cubic O3Re, biaxial ε_∥ = +0.5%, (110) plane by DFT-PBEsol -> wavenumber of the lowest-lying optical phonon at the Brillouin zone centre (negative if imaginary) 354.3 cm^-1
Pb2TiNbO6 in P4/mmm by MACE-MPA-0 (machine-learned potential) -> wavenumber of the lowest-lying optical phonon at the Brillouin zone centre (negative if imaginary) -72.06 cm^-1
α-CTa2, +2% biaxial strain parallel to (0001), zero out-of-plane strain by DFT-PBE -> wavenumber of the lowest-lying optical phonon at the Brillouin zone centre (negative if imaginary) 115.1 cm^-1
Ge2O8SnTi in Cmm2 by PET-MAD-S 1.6 (machine-learned potential) -> wavenumber of the lowest-lying optical phonon at the Brillouin zone centre (negative if imaginary) 118.7 cm^-1
Cu2InO4Sc in P-3m1 by DFT-r2SCAN -> wavenumber of the lowest-lying optical phonon at the Brillouin zone centre (negative if imaginary) 45.84 cm^-1
H4LiNaPd in I-4m2 by PET-OMAD-S (machine-learned potential) -> wavenumber of the lowest-lying optical phonon at the Brillouin zone centre (negative if imaginary) 153.6 cm^-1
CuGaS2 in P63/mmc by DFT-PBEsol -> wavenumber of the lowest-lying optical phonon at the Brillouin zone centre (negative if imaginary) 22.37 cm^-1
Cu2S4W, atomically thin sheet, biaxial strain ε_∥ = +4% by DFT-PBEsol -> wavenumber of the lowest-lying optical phonon at the Brillouin zone centre (negative if imaginary) 94.18 cm^-1